DFT results

amorphous In-Ga-O with In:Ga = 2:1, Ga atom (bonded to 4 O at 1.82 to 2.00 Å), defect-free, quenched sample 6 by r²SCAN (remark: such values missed their lab check; a learned potential made the glass) -> gallium-71 quadrupolar coupling C_Q -31.9 MHz, ηQ 0.87
molybdenum [Im-3m], substitutional Al-P pair (both on Mo sites), 108-site supercell, 2.90 Å apart, on lattice sites 2.73 Å apart, sharing no host neighbours by r²SCAN -> change in relaxation volume upon pair formation 0.8 Å3, largest displacement among the host lattice atoms 0.06 angstrom, net Bader charge of aluminum 1.04 e, nearest Al–Mo separation 2.75 angstrom, offset Δr(Al) from the lattice site 0.02 angstrom, net Bader charge of phosphorus -1.04 e